According to r²SCAN+SOC, a Sn_Ga center in Ga6Ge5 (R-3c, #167) (on 1 of 36 sublattice sites) (remark: doubtful: it includes the strain energy of another functional's geometry) has a ΔE_sub of 0.91 eV.
According to PBEsol, a Sc_Ta center in W3Ta (P4/mmm, #123) (on 1 of 8 sublattice sites) has a ΔE_sub of 1.17 eV.
According to PET-OMAD-S (machine-learned potential), a Ga_In center in SnInAg (F-43m, #216) (on 1 of 8 sublattice sites) has a ΔE_sub of 0.19 eV.
At the PET-MAD-S 1.6 (machine-learned potential) level, an Ag_W center (15-fold site) in W5Si3 (C2/c, #15) (on 1 of 20 sublattice sites) shows a ΔE_sub of 1.83 eV.
According to r²SCAN+D3(BJ), a S_Te center (site 1 of 4) in ordered Hf0.5Zr0.5TaTe4 (P-3m1, #164) (on 1 of 24 sublattice sites) has a ΔE_sub of -0.99 eV.
At the r²SCAN+D3(BJ)-ATM level, an Y_Nb center (site 2 of 2) in NbSe2 (P63/mmc, #194) (on 1 of 12 sublattice sites) shows a ΔE_sub of -0.76 eV.
At the r²SCAN+rVV10 level, a Sn_Si center (6-fold site) in Ni3Si4 (R-3m, #166) (on 1 of 16 sublattice sites) shows a ΔE_sub of 0.33 eV.
At the SCAN+rVV10 level, Ge substituting for C in LiScC2O6 (R-3) (1 in 8) (remark: doubtful: it includes the strain energy of another functional's geometry) shows a ΔE_sub of 1.06 eV.
At the PBEsol level, a Cd_Hg center in ZnHgMgTe3 (Cm, #8) (on 1 of 6 sublattice sites) shows a ΔE_sub of -0.50 eV.
According to PET-OMat-S (machine-learned potential), Ta substituting for Hf (next to 2 C and 1 N) in Hf4CN (Cmmm) (1 in 16) has a ΔE_sub of 0.15 eV.
At the SevenNet-0 (machine-learned potential) level, vanadium replacing Cr in RhCrAs (P31m, #157) (on 1 of 9 sublattice sites) (remark: not the ground state) shows a ΔE_sub of -0.35 eV.
According to PBEsol, a La_Ca center (next to 3 Ag, 6 P and 3 Zn) in Zn2Ag2Ca3P4 (P-3m1, #164) (on 1 of 9 sublattice sites) has a ΔE_sub of -0.15 eV.
At the HSE06 level, an Ag_Ru center in Sn4ZnRu (I4/mcm, #140) (on 1 of 4 sublattice sites) shows a ΔE_sub of 2.77 eV.
At the PET-OMat-S (machine-learned potential) level, a Cu_Pt center (6-fold site) in Pt3Se4 (I41/amd, #141) (on 1 of 12 sublattice sites) shows a ΔE_sub of 0.69 eV.
At the MACE-MPA-0 (machine-learned potential) level, a N_S center (3-fold site) in Hf5S8 (R-3m, #166) (on 1 of 16 sublattice sites) shows a ΔE_sub of 0.15 eV.
According to SevenNet-0+D3(BJ) (machine-learned potential), an O_F center (site 4 of 6) in Bi2MgF12 (P-1, #2) (on 1 of 24 sublattice sites) has a ΔE_sub of 3.22 eV.
According to LAK, Tl substituting for In (site 2 of 2) in Mg12RhIn3 (P4/mmm) (1 in 6) (remark: doubtful: it includes the strain energy of another functional's geometry) has a ΔE_sub of 0.58 eV.
At the HSE06 level, a Te_At center (site 1 of 4) in CdAt3 (C2, #5) (on 1 of 24 sublattice sites) (remark: doubtful: it includes the strain energy of another functional's geometry) shows a ΔE_sub of 1.88 eV.
At the PBEsol level, Cl substituting for S (site 2 of 2) in Sc4CS3 (I4/mmm) (1 in 12) shows a ΔE_sub of 1.35 eV.
According to r2SCAN, an I_Te center in Ga2CuTe4 (P-42m, #111) (on 1 of 16 sublattice sites) has a ΔE_sub of -0.43 eV.
At the r²SCAN+rVV10 level, an As_Ge center (next to 4 Si) in ordered Si0.5Ge0.5 (P-4m2, #115) (on 1 of 32 sublattice sites) (remark: doubtful: it includes the strain energy of another functional's geometry) shows a ΔE_sub of 0.43 eV.
At the PBEsol level, a Hg_Al center in AlNi2V (Fm-3m, #225) (on 1 of 8 sublattice sites) shows a ΔE_sub of 1.59 eV.
At the PET-MAD-S 1.6 (machine-learned potential) level, Sb substituting for Te (site 2 of 2) in Ge6SSe3Te2 (P1) (1 in 8) shows a ΔE_sub of 0.58 eV.
At the PET-OMat-S (machine-learned potential) level, Se substituting for Te in Co2PtTe4 (I41/amd) (1 in 16) shows a ΔE_sub of 0.04 eV.